Simulation summary

a calculation of effective masses (r2SCAN on HSE06's structure, without spin-orbit coupling) gives chalcopyrite AgAlSe$_2$ [I$\bar{4}$2d] an effective hole mass m$_h$* along the direction of smallest mass of 1.11 m0, a highest hole effective mass in any crystal direction of 1.49 m0, an energy separation to the next band at the valence band maximum of 0.26 eV, a minimum energy separation to the next conduction band for states near the CBM of 1.09 eV and a r2SCAN minimum direct VB1–VB2 splitting near the VBM of 0.19 eV.
a calculation of effective masses (r2SCAN on HSE06's structure, without spin-orbit coupling) gives KScO2 [R-3m] an effective hole mass m$_h$* along the direction of smallest mass of 1.18 m0, a highest hole effective mass in any crystal direction of 8.55 m0, an energy separation to the next band at the valence band maximum of 0.00 eV, a minimum energy separation to the next conduction band for states near the CBM of 2.04 eV and a minimum VB1–VB2 splitting over states near the VBM of 0.00 eV.
a calculation of effective masses (r2SCAN on HSE06's structure, without spin-orbit coupling) gives NaLaSe$_2$ [R$\bar{3}$m] an effective hole mass m$_h$* along the direction of smallest mass of 0.94 m0, a highest hole effective mass in any crystal direction of 1.91 m0, an energy separation to the next band at the valence band maximum of 0.22 eV, a minimum energy separation to the next conduction band for states near the CBM of 0.97 eV, a minimum VB1–VB2 splitting over states near the VBM of 0.00 eV and an abs(E$_c$↑ − E$_c$↓) of 0.00 eV.
a calculation of effective masses (r2SCAN on HSE06's structure, without spin-orbit coupling) gives Ba3AsN [P63/mmc] an effective hole mass m$_h$* along the direction of smallest mass of 0.23 m0, a highest hole effective mass in any crystal direction of 0.59 m0, an energy separation to the next band at the valence band maximum of 0.16 eV, a minimum energy separation to the next conduction band for states near the CBM of 0.00 eV, a minimum VB1–VB2 splitting over states near the VBM of 0.08 eV and a direction-averaged effective mass of electrons or holes, whichever is heavier (r2SCAN) of 0.45 m0.
a calculation of effective masses (r2SCAN on HSE06's structure, without spin-orbit coupling) gives NaSi2N3 [Cmc21] an effective hole mass m$_h$* along the direction of smallest mass of 0.90 m0, a highest hole effective mass in any crystal direction of 4.03 m0, an energy separation to the next band at the valence band maximum of 0.61 eV, a smallest r2SCAN-calculated vertical energy difference between the electron band and the next band near the CB edge of 0.57 eV and a minimum VB1–VB2 splitting over states near the VBM of 0.21 eV.
a calculation of effective masses (r2SCAN on HSE06's structure, without spin-orbit coupling) gives LiAl$_2$SbO$_6$ [R3] an effective hole mass m$_h$* along the direction of smallest mass of 2.77 m0, a highest hole effective mass in any crystal direction of 4.18 m0, an energy separation to the next band at the valence band maximum of 0.18 eV, a minimum energy separation to the next conduction band for states near the CBM of 3.77 eV and a minimum VB1–VB2 splitting over states near the VBM of 0.04 eV.
a calculation of effective masses (r2SCAN on HSE06's structure, without spin-orbit coupling) gives CdSnTeO$_6$ [P312] an effective hole mass m$_h$* along the direction of smallest mass of 2.37 m0, a highest hole effective mass in any crystal direction of 7.41 m0, an energy separation to the next band at the valence band maximum of 0.19 eV, a minimum energy separation to the next conduction band for states near the CBM of 4.28 eV and a minimum VB1–VB2 splitting over states near the VBM of 0.01 eV.
a calculation of effective masses (r2SCAN on HSE06+D3's structure, without spin-orbit coupling) predicts that ZrS$_2$ [P$\bar{3}$m1] has an effective hole mass m$_h$* along the direction of smallest mass of 0.26 m0, a highest hole effective mass in any crystal direction of 2.42 m0, an energy separation to the next band at the valence band maximum of 0.33 eV, a minimum energy separation to the next conduction band for states near the CBM of 2.37 eV, a minimum VB1–VB2 splitting over states near the VBM of 0.24 eV and an abs(E$_c$↑ − E$_c$↓) of 0.00 eV.
a calculation of effective masses (r2SCAN on HSE06's structure, without spin-orbit coupling) predicts that BaPoO$_3$ [R3c] has an effective hole mass m$_h$* along the direction of smallest mass of 1.07 m0, a highest hole effective mass in any crystal direction of 1.25 m0, an energy separation to the next band at the valence band maximum of 1.12 eV, a minimum energy separation to the next conduction band for states near the CBM of 0.00 eV and a minimum VB1–VB2 splitting over states near the VBM of 0.98 eV.
r2SCAN+D4 predicts that beta-ZrNBr has an effective hole mass m$_h$* along the direction of smallest mass of 0.69 m0, a highest hole effective mass in any crystal direction of 1.70 m0, an energy separation to the next band at the valence band maximum of 0.83 eV and an electron effective mass averaged in the layer plane of 0.54 m0.
a calculation of effective masses (r2SCAN on HSE06+D3's structure, without spin-orbit coupling) predicts that ordered HfSe$_{0.4}$S$_{2.6}$ [P2$_1$/m] has an effective hole mass m$_h$* along the direction of smallest mass of 0.40 m0, a highest hole effective mass in any crystal direction of 2.17 m0, an energy separation to the next band at the valence band maximum of 0.19 eV, a minimum energy separation to the next conduction band for states near the CBM of 0.00 eV, a minimum VB1–VB2 splitting over states near the VBM of 0.01 eV and an abs(E$_c$↑ − E$_c$↓) of 0.00 eV.
a calculation of effective masses (r2SCAN on HSE06+D3's structure, without spin-orbit coupling) gives SnGeI4 [P2/m] an effective hole mass m$_h$* along the direction of smallest mass of 0.64 m0, a highest hole effective mass in any crystal direction of 1.84 m0, an energy separation to the next band at the valence band maximum of 0.96 eV, a minimum energy separation to the next conduction band for states near the CBM of 0.43 eV, a minimum VB1–VB2 splitting over states near the VBM of 0.44 eV and an abs(E$_c$↑ − E$_c$↓) of 0.00 eV.
a calculation of effective masses (r2SCAN on HSE06+D3's structure, without spin-orbit coupling) predicts that MgSnSb$_2$Br$_4$ [P3m1] has an effective hole mass m$_h$* along the direction of smallest mass of 0.30 m0, a highest hole effective mass in any crystal direction of 19.56 m0, an energy separation to the next band at the valence band maximum of 0.00 eV, a minimum energy separation to the next conduction band for states near the CBM of 0.66 eV and a minimum VB1–VB2 splitting over states near the VBM of 0.00 eV.
a calculation of effective masses (r2SCAN on HSE06+D3's structure, without spin-orbit coupling) gives TlSbI$_4$ [P2$_1$] an effective hole mass m$_h$* along the direction of smallest mass of 1.30 m0, a highest hole effective mass in any crystal direction of 3.41 m0, an energy separation to the next band at the valence band maximum of 0.21 eV, a minimum energy separation to the next conduction band for states near the CBM of 0.00 eV, a minimum VB1–VB2 splitting over states near the VBM of 0.01 eV and an abs(E$_c$↑ − E$_c$↓) of 0.00 eV.
a calculation of effective masses (r2SCAN on HSE06's structure, without spin-orbit coupling) gives tetragonal perovskite SrTaO$_2$N an effective hole mass m$_h$* along the direction of smallest mass of 0.15 m0, a highest hole effective mass in any crystal direction of 2.36 m0, an energy separation to the next band at the valence band maximum of 0.42 eV, a minimum energy separation to the next conduction band for states near the CBM of 0.03 eV, a minimum VB1–VB2 splitting over states near the VBM of 0.34 eV and an abs(E$_c$↑ − E$_c$↓) of 0.00 eV.
r2SCAN+D4 predicts that ordered Hf$_{0.5}$Zr$_{0.5}$NI [Pmm2] has an effective hole mass m$_h$* along the direction of smallest mass of 0.19 m0, a highest hole effective mass in any crystal direction of 1.87 m0, an energy separation to the next band at the valence band maximum of 0.24 eV and a hole effective mass averaged in the layer plane of 0.34 m0.